TiRhPtAu (Pmmm) by DFT (r2SCAN) => lowest optical-branch frequency at the BZ center (negative for an imaginary mode) 76.67 cm-1
Ga3Al2As3P2 (Cm) by DFT-PBEsol => lowest optical-branch frequency at the BZ center (negative for an imaginary mode) 68.56 cm-1
Ge₂BiSbSe₅ (Cm), under uniaxial strain of +0.5% in the [100] direction by DFT (r2SCAN) => lowest optical-branch frequency at the BZ center (negative for an imaginary mode) -76.10 cm-1
TiS (P-6m2), +0.75% shear strain between [1-100] and [0001] by GFN1-xTB (tight binding) => lowest optical-branch frequency at the BZ center (negative for an imaginary mode) 239.8 cm-1